Simulation summary

Q: What does r2SCAN+SOC give for PtZnAg8La10 (space group I4/mmm) (remark: doubtful: it includes the strain energy of another functional's geometry)?
A: The formation energy per atom is -0.36 eV/atom.

Task: estimate the DFT-r2SCAN result for ZnNi2 (space group Immm).
Answer: average DOS within approximately ±0.2 eV of the Fermi level 1.147 states/eV per atom and mean Fermi velocity ⟨v_F⟩ 2.605 10⁵ m/s

Q: What does r2SCAN+D3(BJ) give for Zr2WNbS8 (space group P3m1) (at 1 GPa)?
A: The volumetric change is -2.380 %.

Q: What does HSE06+D3(BJ) give for Mg4S2I3Br (space group Cm)?
A: The computed band-gap energy is 3.32 eV.

Task: estimate the DFT (LDA) result for HfO2 (space group Pmn21) (+2.25% shear strain between [100] and [010]).
Answer: ΔE vs. the undeformed cell 1.769 meV/atom and τ 2.360 GPa

Q: What does optB86b-vdW give for Hg2Zn3MgS6 (space group P1)?
A: The computed minimum direct band gap is 1.228 eV.

Task: estimate the v2-sregTM result for MnNaCs2H6 (space group P-3m1) (-1.5% biaxial strain in the (0001) plane).
Answer: magnetic moment per atom 0.20 μB/atom

Task: estimate the WC result for Ag2CdPbO4 (space group P2/m) (on the lattice of Na2CdPbO4).
Answer: computed band-gap energy 0.00 eV

Q: What does TPSS give for AuZn5 (space group Amm2)?
A: The average DOS within approximately ±0.2 eV of the Fermi level is 0.181 states/eV per atom.

Q: What does OFR2 give for Ti2Nb2Si3 (space group R-3m)?
A: The formation energy per atom is -0.28 eV/atom.

Q: What does PET-MAD-S 1.6 (machine-learned potential) give for NbScCaRaO6 (space group F-43m)?
A: The frequency of the lowest Γ-point optical mode (negative values denote imaginary frequencies) is -160.5 1/cm.

Task: estimate the rev-vdW-DF2 result for VOF3 (space group Aem2) (remark: doubtful).
Answer: cell parameter a 5.591 angstrom and c 5.553 angstrom